DFT results

[r2SCAN+rVV10] one Ca adatom on free-standing 1L 1H-MoS2 with one substitutional Re (Re_Mo), at its landing site: QB(Ca) = 1.51 e, m_Hirshfeld(Ca) = 0.04 μ_B, total magnetization = 1 μ_B, shortest calcium–sulfur distance = 2.61 Å, shortest calcium–molybdenum distance = 3.32 Å
[r²SCAN] monoclinic HfO2 [P21/c], Ca atom occupying a Hf lattice site next to Cu in an interstitial position, charge -1, atom: Ca with 7 O at 2.27 to 2.37 Å and 1 Cu at 2.68 Å, part of the defect: Ca Bader charge q (ground state) = 1.54 e